DFT results

AgIn4AlSe8 (No. 111), neutral hydrogen interstitial, 28-atom cell, μi = μi(pure element) | r2SCAN+D4 (remark: doubtful: the cell, or its vacuum, may be too small for this result) | defect formation energy: 1.26 eV